DFT results

HSE06 run on substitutional nitrogen (N_O) near the interface in an amorphous HfO2-on-In3GaZn2O8 stack, both layers amorphous, a-In3GaZn2O8 side, 6.4 Å from interface 1, local coordination 1 Ga + 2 In + 1 Zn (remark: one site in one model; the glass itself may hold the carrier; includes a wider rearrangement of the stack; not converged with the cell's size; its depth differs with its charge; this method missed its lab check; includes rebonding) finished: ΔQ between the relaxed geometries of charge states +4 and +2 = 19.5 amu^½ Å
RPBE//rev-vdW-DF2 run on elementary step Ir(hfac)(CO)2* → Ir(hfac)(CO)* + CO* on Zn-precovered Ir(111) (15.5 Zn/nm²), 1.61 nm² cell, hfac: hexafluoroacetylacetonate (remark: the reactant is unbound in this method, so this means little) finished: ETS − EIS, with the adsorbed reactant as initial state = 1.46 eV
harmonic transition-state theory on rev-vdW-DF2 run on the reaction SiH3Cl* → SiH3* + Cl* on Si-terminated PtSi(011) (axes b < a < c) precovered with 15.8 Si per nm², 1.58 nm² cell (remark: this method missed its lab check on clean surfaces' barriers; the surface itself rearranges; the layer rearranges into a lower form than its reference; the search may have missed a lower arrangement of the layer) finished: log10 of the site-normalized backward rate constant in s⁻¹ at unit coverages, 300 °C = -3.5
rev-vdW-DF2 run on (2×1)-reconstructed Ge(100) surface with each dimer capped by one SH and one H and all SH on the same side of the row, band of the bend of SH bonded to Ge and Hf (the lower in wavenumber of 2 such; one mode per cell) at the reacting site after the step S-H* + HfCl4 → S-HfCl3* + HCl, slab model with a cell area of 1.3 nm² (remark: the product may have lower forms) finished: vibrational frequency in the harmonic approximation = 552 cm^-1